{"compound": "B2 InTe(310) slab", "method": "r2SCAN+rVV10", "remark": "perhaps lowered by a distortion", "surface formation energy [J/m2]": 0.2}